{"compound": "NiAs-type IrSn", "space_group": "P63/mmc", "system": "+1.5% biaxial strain in the (11-20) plane", "method": "DFT (PBEsol)", "lowest optical phonon frequency at Γ (imaginary shown as negative) [cm^-1]": 101.2}
{"compound": "SnHgTeSe", "space_group": "Cm, #8", "method": "HSE06 hybrid DFT", "computed bandgap energy [eV]": 0.81}
{"compound": "POCl", "space_group": "P4/nmm, #129", "method": "HSE06+D3", "mass density [g/cm³]": 3.132, "⟨d_NN⟩ [Å]": 2.225, "cell parameter a [Å]": 3.341, "unit-cell parameter c [Å]": 7.829, "⟨d⟩ from the P site to its 4 NNs [Å]": 1.970}
{"compound": "ordered Mg0.2Hg0.8Se0.2Te0.8", "space_group": "Imm2, #44", "method": "DFT-LDA", "remark": "doubtful: it includes the strain energy of another functional's geometry", "E_f [eV/atom]": -0.30}